DFT results

r2SCAN meta-GGA gives the recoil ejection of SiCl from the surface of Si(110), with one H on each top Si atom, then modified (added HCl: 0.8 per nm²) (kick along the outward normal to the group SiCl as a whole, which has 3 Si-Si bonds to the surface and whose Si lies 2.59 Å below the highest atom, 1.25 nm² cell at 0 K) (remark: Bader's method divides the host's own bonds unreliably) a Bader charge on the kicked Si atom before the kick of 0.57 e and a mean partial charge from Bader analysis on the silicon attached to it before momentum transfer of 0.48 e.